First-principles data

Compound  Space group  Theory  Result
trigonal HfTaC  P3m1  DFT (r2SCAN)  d_NN(Ta–C) 2.20 angstrom; d_NN(Hf–C) 2.28 angstrom
orthorhombic Sc₂ZnAs  Amm2  DFT (r2SCAN)  bare conduction-electron plasma energy E_p 3.34 eV; minimum Drude plasma frequency over polarization directions 2.49 eV; lowest plasmon energy 15.81 eV; solar absorptance α_s (opaque) 55 %; visible light transmittance of a 10 nm film 40 %; hyperbolic window width 0.00 eV
hexagonal LaPd₂Ga₃  P6/mmm  DFT (r2SCAN)  resistivity–mean free path product along the worst axis 17.4 ×10⁻¹⁶ Ω m²
Ba2BN2Cl  I4132  DFT (r2SCAN)  EFG V_zz (B) -3.40 ×10²¹ V/m²; asymmetry parameter of the electric field gradient at B 0.02; unsigned quadrupole coupling constant (QCC) of B 3.33 MHz; B NQR frequency ν_NQR (highest line) 1.67 MHz; EFG V_zz (N) 1.37 ×10²¹ V/m²; asymmetry parameter of the electric field gradient at N 0.90
body-centered tetragonal tin  I4/mmm  DFT (r2SCAN)  bare conduction-electron plasma energy E_p 11.39 eV; minimum Drude plasma frequency over polarization directions 10.92 eV; lowest plasmon energy 13.17 eV; plasmonic quality factor −ε_1/ε_2 at 633 nm 2.2; solar absorptance α_s (opaque) 12 %; visible light transmittance of a 10 nm film 13 %
Ca2LaAl  P4mm  DFT (r2SCAN)  unsigned quadrupole coupling constant (QCC) of Al 3.96 MHz; Al NQR frequency ν_NQR (highest line) 1.19 MHz
cubic Y₂Pt₂S₇  Fd3̄m  DFT (r2SCAN)  computed lowest direct bandgap including spin-orbit interaction 0.66 eV
tetragonal Sr₅Bi₃H  I4/mcm  r²SCAN+rVV10  ab-plane hole mass 0.46 m_0; c-axis hole effective mass 20 m_0